{"compound": "Zn3Pt5Mg2", "space_group": "#47", "method": "r2SCAN", "resistivity ρ at 300 K [uOhm cm]": 3.8}